| Crystal | Space group | System | Theory | Remark | Work function [eV] |
|---|---|---|---|---|---|
| Pd2Se3 | R-3c | (0001) surface, 8.2 Å film | DFT-HSE06 | - | 5.37 |
| AuRhLa₃ | - | (110) surface slab, about 12 Å thick (on the ordered crystal's own axes), with Ce for the outermost La | DFT-PBEsol | - | 2.99 |
| YbNi | Pnma, No. 62 | (010) slab, 11.7 Å film | BEEF-vdW | - | 3.35 |
| protactinium dioxide | Fm3̄m, No. 225 | (110) slab, 7.6 Å film | r2SCAN+SOC | - | 2.22 |
| Cu₄NiRh | P4/mmm, No. 123 | (110) slab, 5.4 Å film | DFT-PBEsol | - | 4.91 |
| CoRh | P2/m, No. 10 | (001) slab, 18.9 Å film | DFT-PBEsol | - | 5.12 |
| GaPd₆Ca₂ | C2/m, No. 12 | (001) slab, 5.9 Å film | DFT-PBEsol | doubtful | 4.97 |
| VScO₃ | R3̄, No. 148 | (0001) slab, 9.3 Å film | DFT-PBEsol | - | 4.75 |
| MgZrPtPd | F-43m | (110) surface, 11.4 Å film | DFT-PBEsol | - | 4.01 |
| InAuZr | P6₃mc, No. 186 | (112̄0) slab, 4.6 Å film | DFT-HSE06 | - | 4.38 |
| niobium | - | (001) surface slab, about 14 Å thick, with Ta for the outermost Nb | DFT-PBEsol | - | 4.87 |
| PtRh₂Ir | P4/mmm, No. 123 | (110) slab, 9.6 Å film | DFT-PBEsol | - | 5.44 |
| MoTa₆ | R3̄, No. 148 | (101̄0) slab, 10.5 Å film | HISS | - | 4.45 |
| TlTm | - | (110) surface slab, about 11 Å thick, with Hg for the outermost Tl | DFT-PBEsol | - | 3.36 |
| VNiGa | I4mm | (110) surface, 15.1 Å film | vdW-DF3-opt1 | - | 4.62 |
| Ga₃MnCa₃Ge₂ | P6̄2m, No. 189 | (101̄0) slab, 12.0 Å film | DFT-PBEsol | - | 3.00 |